DFT results

| crystal | space group | method | result |
|---|---|---|---|
| tetragonal La3AuIn2Se8 | I-42d | DFT (r2SCAN) | modulus of elasticity in shear 17 GPa; modulus of elasticity 46 GPa |
| rhombohedral silver indium sulfide | R-3m | r2SCAN+rVV10 | net magnetization 0.00 μ_B/atom |